Simulation summary

| compound | theory | remark | refractive index at 1550 nm |
|---|---|---|---|
| amorphous As25Se29Te27S19 | r²SCAN with HSE06's shift | a learned potential made the glass | 3.390 |
| germanium-tellurium-selenium glass (8 at.% Ge, 80 at.% Te and 12 at.% Se) | r²SCAN with HSE06's shift | a learned potential made the glass | 4.500 |